revPBE predicts that the Hg1 Mn2 S3 (100) surface (space group Imm2, No. 44) (4.1 Å thin film) (remark: doubtful: it includes the strain energy of another functional's geometry) has a surface energy of 0.32 J/m².